Computed values

Within r²SCAN on r²SCAN+rVV10 geometries, an O atom (bonded to C; O-C 1.14 Å) of intact adsorbed CoCp(CO)2 on clean CoSi$_{2}$(111) surface with Si–Co–Si trilayer termination (surface coverage 0.91 nm⁻²) (remark: partly dissociated, with a bond stretched by over 18%) is found to have a Bader charge on O in the ground state of -1.15 e, a Bader charge on core-ionised O, counting the hole's positive charge of -0.73 e and a screening electrons gained by the adsorbate with the core hole (Bader count, which overstates charge transfer) of 0.80.
Within HSE06 (relaxed in HSE06), O at an interstitial site in amorphous In-Ga-Zn oxide (In:Ga:Zn = 2:1:2 at. ratio) (remark: a learned potential made the glass; not checked against measurements, and a related check on crystals missed) is found to have a standard deviation over sites of the effective correlation energy U of 0.26 eV.
A free-standing 1.07 nm thick (0001) film of Ru (space group P63/mmc) (5 atomic layers, with 7.9 F atoms/nm² adsorbed in an ordered layer on the top face) was studied in PBEsol on rescaled r²SCAN geometries, where its electronic density of states D(E$_{F}$) per atom of the conducting material equals 1.03 states/(eV atom).
Within harmonic transition-state theory on optB88-vdW//rev-vdW-DF2, Si$_{2}$H$_{6}$* → 2 SiH$_{3}$* on F-precovered Mo(110) (10.7 F/nm²) (supercell area of 1.12 nm²) (remark: the same calculation in rev-vdW-DF2 missed its lab check on clean surfaces' barriers; the layer rearranges into a higher form than its reference, and a lower one may exist; an adsorbed state may be short-lived; the layer has a lower arrangement that the search missed; only an estimate, as no saddle converged; further bonds break past the saddle) is found to have a log10(k$_{rev}$/s⁻¹) at 300 °C, per site at unit coverages of -15.4.
Within scalar-relativistic ωB97M-V, an isolated pair of neutral P and Ar atoms (lowest electronic state found, relative to the separate atoms) (remark: not checked against measurements) is found to have an interatomic potential energy U(r) at r = 0.15 Å of 9683.7 eV, an interatomic potential energy U(r) at r = 0.2 Å of 5572.8 eV, an interatomic potential energy U(r) at r = 0.25 Å of 3513.6 eV, an interatomic potential energy U(r) at r = 0.3 Å of 2401.2 eV, an interatomic potential energy U(r) at r = 0.35 Å of 1741.8 eV and an interatomic potential energy U(r) at r = 0.4 Å of 1243.9 eV.
Within RPBE//rev-vdW-DF2, the reaction Al(CH3CH(CH2)CH3)(N(CH3)2)* → Al(CH3CH(CH2)CH3)* + N(CH3)2* on Al-terminated Al3Ta(110) is found to have an activation energy from the adsorbed reactant of 0.90 eV.
Within HSE06, O-site N in amorphous Ga-Zn mixed oxide ([Ga]:[Zn] = 1:2) (original O-site coordination: 1 Ga + 3 Zn at 1.87, 1.99, 2.20 and 2.21 Å, respectively) (remark: a learned potential made the glass; not checked against measurements, and a related check on crystals missed; a single hole may be bound too weakly; one site in one model) is found to have a transition level ε(+/0) measured down from the CBM of 1.79 eV, a transition level ε(0/-) measured down from the CBM of 1.11 eV, a transition level ε(+/0) measured from the VBM of 0.76 eV and a transition level ε(0/-) measured from the VBM of 1.45 eV.
Within r²SCAN+rVV10, wurtzite GaN with Sc on 50% of the cation sites, with the dopants filling whole columns along c (stress-free, Ga24Sc24N48 cell, uniform polarization reversal through the layered hexagonal structure) (remark: not checked against measurements) is found to have an energy barrier to polarisation reversal, ΔE$_{b}$ of 84.6 meV per formula unit and a reaction energy of polarization switching, E$_{final}$ − E$_{initial}$, without dopant rearrangement of -0.1 meV per formula unit.